Simulation summary

| Crystal | Symmetry | Functional | Result |
|---|---|---|---|
| Ba2MgZnSb4 | I-4m2 | r2SCAN+rVV10 | Bader partial charge averaged over Ba sites 1.28 e; Bader partial charge averaged over Mg sites 1.58 e; Bader partial charge averaged over Zn sites 0.18 e; Bader partial charge averaged over Sb sites -1.08 e |
| AsAuCaSr | F-43m | r2SCAN+rVV10 | Bader partial charge averaged over Sr sites 1.38 e; Bader partial charge averaged over Ca sites 1.42 e; Bader partial charge averaged over Au sites -1.15 e; Bader partial charge averaged over As sites -1.65 e |
| FeRuTaZr | P4mm | r²SCAN | Bader partial charge averaged over Zr sites 1.38 e; Bader partial charge averaged over Ta sites 1.01 e; Bader partial charge averaged over Fe sites -0.97 e; Bader partial charge averaged over Ru sites -1.43 e |
| Ca2Ge3MnPt4 | P-4m2 | r²SCAN | Bader partial charge averaged over Ca sites 1.46 e; Bader partial charge averaged over Mn sites 0.84 e; Bader partial charge averaged over Pt sites -1.15 e; Bader partial charge averaged over Ge sites 0.28 e |